## O-precovered Ru(0001) (0.25 ML, hcp sites, 2×2), Co atom (in C12H9Co2O6; bonded to 5 C) of reacted dicobalt hexacarbonyl tert-butylacetylene (split into C12H9Co2O6 (on O and Ru) and H (on Ru)), coverage 0.57 per nm²
RPBE ΔSCF on r2SCAN+rVV10 geometries results
remark: its lab check passed, but had no case like this; its calibration, in a metal, may not carry over; other products may be lower; less sure for a transition metal in a compound
binding energy of the Co 2p3/2 photoemission line (zero at the Fermi level, calibrated using one measured line): 779.17 eV

## adsorbate-free Co (0001) facet, surface Co atom (bonded to 9 Co, and to W of the adsorbate; 0.2 Å below the adsorbate-free surface's top heavy atom) beside intact adsorbed WF6, coverage 1.19 per nm²
RPBE ΔSCF on r2SCAN+rVV10 geometries results
remark: its lab check passed, but had no case like this; partly dissociated, with a bond stretched by over 18%; its calibration, in a metal, may not carry over; about the mean of a spin-split line
binding energy of the Co 2p3/2 photoemission line (zero at the Fermi level, calibrated using one measured line): 778.34 eV

## clean CoSi2(111) with the surface stacking sequence Si/Co/Si, surface Co atom (bonded to 7 Si, and to Sn of the adsorbate; 0.5 Å below the adsorbate-free surface's top heavy atom) beside reacted SnCl4 (split into Cl2Sn (on Co and Si) and 2 × Cl (on Co and Si)), coverage 0.91 per nm²
RPBE ΔSCF on r2SCAN+rVV10 geometries results
remark: its lab check passed, but had no case like this; its calibration, in a metal, may not carry over; other products may be lower
binding energy of the Co 2p3/2 photoemission line (zero at the Fermi level, calibrated using one measured line): 778.82 eV

## bare Al(111), Co atom (in C11H10Co2O5; bonded to 5 C, and to Al of the surface) of the adsorbed product of the step CCTBA → CO* + C11H10Co2O5* (CCTBA dissociates at its Co-C bond), coverage 0.91 per nm²
RPBE ΔSCF on r2SCAN+rVV10 geometries results
remark: its lab check passed, but had no case like this; its calibration, in a metal, may not carry over; the product may have lower forms; less sure for a transition metal in a compound
binding energy of the Co 2p3/2 photoemission line (zero at the Fermi level, calibrated using one measured line): 780.41 eV

## bare Mo(110), Co atom (bonded to 3 C and N, and to 3 Mo of the surface) of intact adsorbed Co(CO)3(NO), coverage 0.89 per nm²
r2SCAN ΔSCF on r2SCAN+rVV10 geometries results
remark: its lab check passed, but had no case like this; its calibration, in a metal, may not carry over; less sure for a transition metal in a compound
binding energy of the Co 2p3/2 photoemission line (zero at the Fermi level, calibrated using one measured line): 779.21 eV

## bare TiN(100), Co atom (in C11H10Co2O5; bonded to 5 C and Co) of the adsorbed product of the step CCTBA → CO* + C11H10Co2O5* (CCTBA dissociates at its Co-C bond), coverage 0.86 per nm²
PBEsol ΔSCF on r2SCAN+rVV10 geometries results
remark: its lab check passed, but had no case like this; its calibration, in a metal, may not carry over; the product may have lower forms; a charge-transfer final state, so the main line may lie higher; less sure for a transition metal in a compound
binding energy of the Co 2p3/2 photoemission line (zero at the Fermi level, calibrated using one measured line): 780.10 eV

## adsorbate-free W (110) facet, Co atom (in C5H5Co; bonded to 5 C, and to 4 W of the surface) of the adsorbed product of the step CoCp2 → Co(C5H5)* + C5H5*, coverage 0.88 per nm²
PBEsol ΔSCF on r2SCAN+rVV10 geometries results
remark: its lab check passed, but had no case like this; its calibration, in a metal, may not carry over; the product may have lower forms; less sure for a transition metal in a compound
binding energy of the Co 2p3/2 photoemission line (zero at the Fermi level, calibrated using one measured line): 778.73 eV

## bare Ge(100) in the p(2×2) buckled-dimer reconstruction, Co atom (bonded to 7 C, and to Ge of the surface) of intact adsorbed CoCp(CO)2, coverage 0.78 per nm²
PBEsol ΔSCF on r2SCAN+rVV10 geometries results
remark: its lab check passed, but had no case like this; its calibration, in a metal, may not carry over; less sure, as electrons probably drifted into a level that the hole pulls down; less sure for a transition metal in a compound
Co 2p3/2 core-level binding energy (CLBE, from the surface's pre-adsorption vacuum level, aligned to one measured peak): 785.92 eV